Computed values

Sc₃Au₂Cu [#164], hafnium replacing scandium (next to 4 Au and 4 Cu), with 5.56% hafnium
functional: r2SCAN meta-GGA
electronic density of states near the Fermi level (within about 0.4 eV): 0.693 states/eV per atom

Au₃Sn₂Sb₂ [#12], lithium replacing gold (7-fold site), 1/12 substitution
functional: r2SCAN meta-GGA
electronic density of states near the Fermi level (within about 0.4 eV): 0.402 states/eV per atom

NiAs-type AlP
functional: optB86b-vdW
electronic density of states near the Fermi level (within about 0.4 eV): 0.188 states/eV per atom

MoCoP [#62], neutral vacant cobalt site, cell size N_atoms = 24
functional: DFT (PBEsol)
electronic density of states near the Fermi level (within about 0.4 eV): 0.756 states/eV per atom

Ca₂Pt₃InGa₄ [#21], zinc replacing gallium (site 1 of 3), 1/12 substitution
functional: r2SCAN meta-GGA
electronic density of states near the Fermi level (within about 0.4 eV): 0.421 states/eV per atom

Ti₅Sn₃ [#193]
functional: DFT-LDA
electronic density of states near the Fermi level (within about 0.4 eV): 0.999 states/eV per atom

AlB₃PAs₃ [#6]
functional: DFT (PBEsol)
electronic density of states near the Fermi level (within about 0.4 eV): 0.065 states/eV per atom

ScSe [#194]
functional: HSE12s
electronic density of states near the Fermi level (within about 0.4 eV): 0.376 states/eV per atom

V₁₅Co [#65], neutral vacant vanadium site (site 2 of 7), cell size N_atoms = 32
functional: HSE06 hybrid DFT
electronic density of states near the Fermi level (within about 0.4 eV): 1.076 states/eV per atom

HfZr₃O [#166]
functional: r²SCAN+D3(BJ)
electronic density of states near the Fermi level (within about 0.4 eV): 0.738 states/eV per atom

TiCo₂Al₃ [#123], lead replacing aluminum (8-fold site), 1/12 substitution
functional: HSE06 hybrid DFT
electronic density of states near the Fermi level (within about 0.4 eV): 0.349 states/eV per atom

V₃S₄ [#176], manganese replacing vanadium, 1/12 substitution
functional: r2SCAN meta-GGA
remark: doubtful: the cells may be in different spin or electronic states, so their differences needn't come from the stated change
electronic density of states near the Fermi level (within about 0.4 eV): 0.570 states/eV per atom

Hf₃Ta₂S₂Se₈ [#8], neutral vacant tantalum site (next to 1 S and 5 Se), cell size N_atoms = 30
functional: r²SCAN+rVV10
electronic density of states near the Fermi level (within about 0.4 eV): 0.246 states/eV per atom

YRhPtSi₂ [#119]
functional: BEEF-vdW
electronic density of states near the Fermi level (within about 0.4 eV): 0.530 states/eV per atom

MoRu₅ [#38], niobium replacing molybdenum, 1/6 substitution
functional: r2SCAN meta-GGA
electronic density of states near the Fermi level (within about 0.4 eV): 0.851 states/eV per atom

Hf2Ta4C5 [C2/m], N substituting for C (next to 6 Hf), 1 in 15
functional: BEEF-vdW
electronic density of states near the Fermi level (within about 0.4 eV): 0.311 states/eV per atom